cubic HgTe(110) slab in F-43m, 14.1 Å thick layer / Stillinger-Weber (force field) / γ$_{surf}$ 0.42 J m-2
TiGeSi(001) slab in C2/c, 10.8 Å thick layer / DFT-r2SCAN / work function φ 3.92 eV
SnGe(10-10) slab in P6$_{3}$mc, slab thickness 7.5 Å, H-passivated / PET-OMAD-S (machine-learned potential) / γ (relative to bulk and molecular H$_{2}$) 0.359 J m-2
Sn$_{2}$S$_{3}$Te(110) slab in Imm2, 5.4 Å thick layer / DFT-PBE / electron affinity 4.82 eV